slab of Pca2_1 Hf0.5Zr0.5O2(111) in contact on both sides with the V face of short-circuited VN(111) electrodes, ordered alloy, 6 cation layers thick, VN (NaCl structure) strained to the film's in-plane lattice, single-domain state, abrupt interfaces, polarization zero at cubic fluorite
functional: r2SCAN+rVV10
remark: not checked against measurements; the electrode is strained by up to 6.9%; an electrode reconstructed
electric field across the film thickness (negative when opposing the polarisation): -0.7 MV/cm

Cl-terminated Si0.5Ge0.5(100)-(2×1) surface with one Cl per dimer atom, etch step (*Ge)(*Si)SiCl2 → the surface without it + SiCl2(g) (SiCl2 leaving; once the site has reacted with 1 HCl), periodic surface cell, 1.22 nm² in area
functional: r2SCAN+rVV10
remark: this method missed its lab check on desorption; includes the strain of a crowded layer; one random arrangement of the alloy; the product is barely a minimum
desorption energy of the volatile product: 0.74 eV

single Ru adatom on Ta(110) with Sn in a quarter of its top layer
functional: transition-state theory on PBEsol with r2SCAN+rVV10's prefactor
remark: not checked against measurements; the added element's arrangement is assumed; the prefactor is assumed, and may be tenfold off
adatom-surface atom exchange rate per path at 25 °C: 0.0080 s⁻¹
adatom-surface atom exchange rate per path at 100 °C: 6.5 s⁻¹
adatom-surface atom exchange rate per path at 250 °C: 13000 s⁻¹
adatom-surface atom exchange rate per path at 400 °C: 920000 s⁻¹

Ti(CH3CH(CH2)CH3)F3/Al3Ti(110) (Al-terminated)
functional: rev-vdW-DF2
shortest adsorbate-surface Ti-Ti bond length: 2.64 Å
minimum adsorbate–surface Ti–Al distance: 2.76 Å
minimum adsorbate–surface C–Al distance: 2.19 Å
minimum adsorbate–surface F–Al distance: 1.86 Å
intramolecular Ti–C bond length of the adsorbed species: 2.34 Å
intramolecular Ti–H bond length of the adsorbed species: 2.10 Å

second intermediate in the aqueous cleavage of the Si-Si bond of Si(SiH3)2(OH)-SiH3 (a cluster model of silicon) by HF2⁻, 2 further explicit waters, etchant at 1 mol/L, associative path; at this point: with the bond broken and a new group on the center
functional: ωB97M-V/SMD//B3LYP-D4
charge of the central Si in Knizia's intrinsic atomic orbital scheme: 1.10 e
IAO partial charge of the leaving silicon atom: -0.26 e
WBI(Si–F, new bond): 0.58

amorphous phase of In-Ga-Zn-O with 2:1:1 cation stoichiometry, O atom (bonded to 1 In, 1 Ga and 2 Zn at 1.91 to 2.13 Å), sample 5, generated by quenching, no defect introduced
functional: LAK on r2SCAN geometries
remark: such values missed their lab check; a learned potential made the glass; the sign means little, as η is near 1
¹⁷O quadrupole coupling C_Q (eQV_zz/h): -2.52 MHz

monoclinic HfO2(010) between TiN(001) electrodes with 7.5 more O per nm², O atom (bonded to 1 Ti at 1.96 Å and 2 Hf at 2.14 to 2.17 Å; 2.8 Å from the defect's centre; 1.9 Å into the monoclinic HfO2(010) from the electrode's outer plane) at an N vacancy (in the electrode's outer plane) in a stack
functional: r2SCAN ΔSCF
remark: atoms' shifts narrowly missed their lab check; one small model of the interface; includes a wider rearrangement of the stack; atoms move off their sites
O 1s core-level shift relative to the same atom in the defect-free structure: 0.66 eV

gas-phase reaction e + CoClBr2 → CoClBr + Br⁺ + 2e
functional: ωB97M-V//ωB97X-D3(BJ)
remark: not checked against measurements
thermodynamic threshold (T = 0 K): 12.71 eV

α-Al2O3 (R-3c), Si on Al's site next to a vacancy of Al, charge -2, atom: O with 3 Al at 1.76 to 1.84 Å, 2.1 Å from the defect
functional: PBEsol ΔSCF on r2SCAN geometries
remark: such values missed their lab check
O 1s binding energy shift with respect to the pristine bulk: -1.64 eV

amorphous SiO2 with 4.1×10¹⁴ OH/cm², H2 adsorbed on a full inhibitor layer of 1,2,4-triazole (bound by triazole + OH* → C2H2N3* + H2O; 3.4 per nm²), A = 1.45 nm², P = 10 Pa
functional: transition-state theory on optB88-vdW//r2SCAN+rVV10
remark: r2SCAN+rVV10 missed its lab check on layers' densities and losses; one patch of a glass that a learned potential made; the slab has a lower form
log10 of the equilibrium fractional coverage by the intact molecule at 250 °C, ignoring reactions: -7.5

Al-terminated Al3Ta(110) with one Al atom in the surface plane replaced by Mo
functional: rev-vdW-DF2
perpendicular height of molybdenum measured from the outermost atoms of the clean surface: 0.04 Å
Mo displacement from the ideal lattice site: 0.04 Å
nearest-neighbor Mo–Al distance: 2.65 Å
nearest-neighbor Mo–Ta distance: 2.74 Å
Bader charge on Mo: -1.16 e
largest host-lattice atomic displacement u_max: 0.12 Å

near-interface O vacancy in SiO2/4H-SiC(11-20), within a-SiO2, 2.0 Å beyond interface 1, first shell of 2 Si
functional: HISS
remark: one site in one model; a metastable level in HSE06; the defect moves or rebonds away from this site; a nearby site is lower; a lower state of another sort isn't counted; the carrier is trapped on other atoms nearby; not converged with the cell's size; the same calculation in HSE06 missed its lab check
Fermi level above the 4H-SiC VBM at which charge states -1 and -2 have equal formation energy: 2.33 eV

gaseous FeCpCl⁺, cation of: chloro(cyclopentadienyl)iron
functional: ωB97M-V//ωB97X-D3(BJ)
remark: a ground state's spin is unsure; spin-contaminated
ground-state spin multiplicity (2S + 1): 4

P at the grain boundary of a Σ7 (321)[-111] symmetric tilt bicrystal of bcc Mo, with 1.08 solute atoms per square nanometre
functional: RPBE
remark: the same calculation in r2SCAN missed its lab check
segregation energy at the most favorable segregation site, referenced to the lowest-energy bulk Mo site (negative means segregation is favorable): -1.52 eV

the gas-phase oxidative addition Rh(CH2CHCH2)(CO) + NH3 → RhH(CH2CHCH2)(NH2)(CO)
functional: ωB97X-D3(BJ)
entropy of reaction at 298 K and 1 bar: -151.9 J/(mol K)
ΔZPE of reaction: 1.7 kJ mol⁻¹

dissociation of adsorbed SiH2OCH3 into adsorbed CH3O and SiH2 on Si-terminated ZrSi2(021) (lattice parameters c < a < b)
functional: harmonic transition-state theory on optB88-vdW//rev-vdW-DF2
remark: the same calculation in rev-vdW-DF2 missed its lab check on barriers
log10 k_fwd (s⁻¹) at 200 °C: 4.3
log10 k_fwd (s⁻¹) at 300 °C: 5.7
log10 k_fwd (s⁻¹) at 400 °C: 6.8
300 °C reverse rate constant per site at unit coverages, log10(k/s⁻¹): 2.8

the reaction CH3N* → CH2N* + H* on Al/Ni-terminated NiAl(110)
functional: rev-vdW-DF2
remark: this method missed its lab check
energy barrier for the surface reaction from the adsorbed initial state: 0.98 eV

(0001)-oriented β-Si3N4 with 6.0 NH2 and 6.0 NH surface species per nm², band of the C-H stretch of CH3 bonded to N (the highest in wavenumber of 3 such; one mode per cell) at the reacting site after the step N-H* + HfCp(NMe2)3 → N-Hf(C5H5)(NMe2)2* + HNMe2, computational cell 1.5 nm² in area
functional: rev-vdW-DF2
remark: the product may have lower forms
average length of the stretching bonds: 1.095 Å

gaseous AsH(NHMe)2, name: bis(methylamino)arsine
functional: binary-encounter-Bethe (BEB) theory on Hartree-Fock orbitals with an ωB97M-V threshold
remark: not checked against measurements
σ_ion (total, electron impact, 10 eV): 0.257 Å²
σ_ion (total, electron impact, 12 eV): 0.980 Å²
σ_ion (total, electron impact, 15 eV): 2.35 Å²
σ_ion (total, electron impact, 20 eV): 5.35 Å²
σ_ion (total, electron impact, 30 eV): 9.87 Å²
σ_ion (total, electron impact, 50 eV): 13.6 Å²

aqueous cleavage of the Si-Sb bond of SiH2(OH)-SbH2 (a cluster model of antimony-doped silicon) by HF2⁻, 3 additional explicit H₂O, etchant at 1 mol L⁻¹, associative reaction path
functional: r2SCAN-D4/SMD//B3LYP-D4
remark: this method missed its lab check
relative Gibbs energy of the pre-reactive complex (25 °C, separated reactants as zero): 10.6 kJ mol⁻¹
Gibbs free energy of the first intermediate (adduct) relative to the separated reactants at 25 °C: 31.5 kJ mol⁻¹
relative Gibbs energy ΔG of INT2 (bond cleaved, incoming group bound to the central atom, 25 °C, separated reactants as zero): 8.3 kJ mol⁻¹
G_rel of the 3rd TS (H transfer, T = 25 °C, zero at separated reactants): 14.7 kJ mol⁻¹
product-complex free energy at 25 °C, referenced to the free reactants: -71.4 kJ mol⁻¹

5-fold site on the GaF3(01-12) surface, ligand transfer F* + AlCl(CH3)2 → Cl* + AlF(CH3)2, which hands Cl to a top Ga atom (originally bonded to 5 F), periodic surface cell, 2.01 nm² in area
functional: r2SCAN+rVV10
zero-point energy correction to the pre-reaction adsorption energy: 0.05 eV

tetragonal Ag2CaGe2 (I4/mmm)
functional: PBEsol
remark: not checked against measurements
ρ₀λ product along a (constant mean free path approximation): 18.0 ×10⁻¹⁶ Ω m²
resistivity–mean free path product for transport along c, constant-λ approximation: 11.4 ×10⁻¹⁶ Ω m²
direction-averaged ρ₀λ product (constant mean free path approximation): 15.1 ×10⁻¹⁶ Ω m²

OSG network (SiCOH) of composition Si22C22O33H66 with as many CH3 groups as silicon atoms, one Ar atom, lowest-energy interstitial site of one cell, centre 2.66 Å from the nearest pristine host atom, shortest contact with the host Ar···H 2.77 Å
functional: PBE0-D3(BJ) on r2SCAN+rVV10 geometries
remark: not checked against measurements; the glass is a bond-switching model
dissolution energy (referenced to the free gas, negative if favorable): -0.17 eV

gas-phase addition reaction of MoOCl4 with SiH2Cl2 giving Mo(SiH2ClO)Cl5
functional: r2SCAN-D4//ωB97X-D3(BJ)
remark: not checked against measurements
activation enthalpy ΔH‡ at 298 K for the singlet pathway from isolated reactants: 90.6 kJ mol⁻¹

SiO2 on Si3N4, N atom (bonded to 3 Si at 1.71 to 1.78 Å; 3.4 Å from the defect's centre; 3.7 Å into the amorphous Si3N4 from the interface) at an N vacancy (charge -3; 5.8 Å into the amorphous Si3N4 from the interface) in a stack
functional: r2SCAN ΔSCF on HSE06 geometries
remark: atoms' shifts narrowly missed their lab check; one small model of the interface; atoms move off their sites; not converged with the cell's size
nitrogen 1s binding energy minus its average over the interior of the amorphous Si3N4 lacking the defect: -1.67 eV

Si, interstitial manganese, charge 0, spin 3/2, about C3v symmetry, nucleus: Mn with 10 Si at 2.42 to 2.79 Å, part of the defect and with the most spin
functional: DD-PBE0 on HSE06 geometries
remark: transition-metal guests' couplings missed their lab check; the orbital term is left out, and may be large
⁵⁵Mn isotropic hyperfine coupling constant: -113 MHz
⁵⁵Mn dipolar HFC constant (A∥ − A_iso)/2: 11.6 MHz

tetragonal HfSiO4 (I4_1/amd), interstitial hydrogen paired with a vacant oxygen site, charge 0, spin 1/2, about Cs symmetry, nucleus: Hf with 7 O at 2.12 to 2.25 Å, with the most spin
functional: DD-PBE0 on HSE06 geometries
remark: hardly checked against measurements for such a metal; this charge is never the stable one; the orbital term is left out, and may be large; the isotropic part lacks core polarization
isotropic component of the ¹⁷⁷Hf hyperfine tensor: 66.7 MHz
¹⁷⁷Hf anisotropic hyperfine parameter b (A∥ = a + 2b): 10.0 MHz

the gas-phase ion-pair formation e⁻ + NMe3 → NMe2⁺ + CH3⁻ + e⁻, parent molecule: trimethylamine
functional: r2SCAN-D4//ωB97X-D3(BJ)
remark: not checked against measurements; a ground state's spin is unsure; the ion is taken intact, though it has a lower isomer
thermodynamic threshold (T = 0 K): 11.63 eV

amorphous InGaZnO4 generated with a cooling rate of 3 K/ps, O atom (bonded to 1 In, 1 Ga and 1 Zn at 1.83 to 2.21 Å), sample 7, generated by quenching, no defect introduced
functional: r2SCAN with semicore states
remark: such values missed their lab check; a learned potential made the glass
¹⁷O quadrupole coupling C_Q (eQV_zz/h): 3.32 MHz

amorphous HfO2 with 6.7 OH per nm², tricarbonyl(2,3-dimethylbutadiene)ruthenium adsorbed, 1.19 nm² cell
functional: rev-vdW-DF2//r2SCAN+rVV10
remark: not checked against measurements; one patch of a glass that a learned potential made
molecular adsorption energy (negative if bound): -0.86 eV

gas-phase dissociative ionization e⁻ + Ru(acac)(CO) → Ru(CO)⁺ + acac + 2 e⁻, acac: acetylacetonato
functional: ωB97M-V//ωB97X-D3(BJ)
remark: not checked against measurements
thermodynamic threshold (T = 0 K): 11.21 eV

supported Rh_6 cluster on a single layer of MoSe2, lowest-lying isomer found, unreacted with the support
functional: r2SCAN+rVV10
remark: this method missed its lab check
binding energy per atom relative to isolated adatoms (positive = bound): 0.97 eV
adatom detachment energy (one atom, final state an isolated adatom): 1.71 eV
formation energy per atom relative to the bulk metal: 2.13 eV
E_bind per atom, free-atom reference (positive = stable): 3.66 eV